Computed values

According to PBE+D3(BJ), ReSeTe in Pm, no. 6 has an average distance from the Re site to its 8 nearest neighbors of 2.686 Å.
According to PBEsol, TaNbRe2 in C2/m has an average distance from the Re site to its 8 nearest neighbors of 2.742 Å.